Calculations on VWO4 in P-1 with r²SCAN+U yield a volume per atom of 10.9 Å3/atom.
Calculations on Ba₂LaTaO₆ (barium lanthanum tantalum oxide) in Fm3̄m, No. 225 with HSE06 yield a volume per atom of 16.4 Å3/atom.